Computed values

Crystal & Space group & Case & Theory & Remark & Bulk modulus [GPa] \\
\hline
Sc2Pt2Al & Immm & - & PBEsol & - & 140 \\
Ba2NiAg3Si2 & P3m1 & on the lattice of Ba2NiCu3Si2 & PBEsol & - & 101 \\
CdHg3STe3 & Amm2 & - & PBEsol & - & 45 \\
Ag7Cd & Fm-3m & using the Ag7In cell parameters & PBEsol & - & 106 \\
SbCr2AlO6 & R3 & - & PBEsol & - & 193 \\
Li3Zn & Fm-3m & - & PBEsol & - & 25 \\
antimony triiodide & P-31m & - & rVV10 & - & 15 \\
Ga2Si2S7 & C2/m & - & SevenNet-0 (machine-learned potential) & - & 37 \\
KInC2O6 & R-3 & - & MACE-MPA-0+D3(BJ) (machine-learned potential) & - & 54 \\
SrCaW2O8 & I-4 & - & PET-MAD-S 1.6 (machine-learned potential) & - & 83 \\
Ba2CoOsO6 & Fm-3m & - & PBEsol & not the ground state & 152 \\
selenium oxydifluoride & P2_1/m & - & LDA & doubtful: it relaxed to a cell whose proportions differ from the given one's by over 8% & 24 \\
Ca2Pd6B & Fm-3m & - & PET-MAD-S 1.6 (machine-learned potential) & - & 112 \\
Hg3MgSTe3 & R3m & - & SG4 & - & 42 \\
Ba2PtCu & Amm2 & - & HSE06 & - & 25 \\
ZnLa2MnO6 & R-3 & - & r2SCAN & - & 176 \\
WNi8 & I4/mmm & - & r2SCAN & - & 245 \\
Pb4GeTe5 & R-3m & - & PBEsol & - & 47 \\
Heusler AuAgZn2 & - & - & PBEsol & - & 129 \\
HfV2N3 & P2_1/m & - & PBEsol & - & 284 \\
Pd2Fe3Ni2 & R3m & - & SevenNet-0 (machine-learned potential) & - & 120 \\
CdZn2Bi2 & P-3m1 & - & PBEsol & - & 49 \\
Mg2InSbO6 & R3 & - & PBEsol & - & 159 \\
C5H13Cl3N2Cd & P21 & - & SevenNet-0+D3(BJ) (machine-learned potential) & - & 15 \\
CdScPdNi & P-43m & - & PET-OMat-S (machine-learned potential) & - & 106 \\
Sr2CN2H2 & P-3m1 & - & PET-MAD-S 1.6 (machine-learned potential) & - & 48 \\
Ba3GaO & Pm-3m & - & PBEsol & - & 37 \\
CdAl4P4S & R3m & - & PET-OMat-S (machine-learned potential) & - & 76 \\
MnFeCo6 & Cmmm & - & PET-OMat-S (machine-learned potential) & - & 63 \\
FeCo3Pt & P21/m & - & PET-OMat-S (machine-learned potential) & - & 177 \\
PdAu6Sn & I4/mmm & - & PBEsol & - & 160 \\
MgTaPt2 & Fm-3m & - & PBEsol & - & 202 \\